ScCu<sub>4</sub>In [F-43m]
functional: r²SCAN
formation enthalpy: -0.3 eV atom⁻¹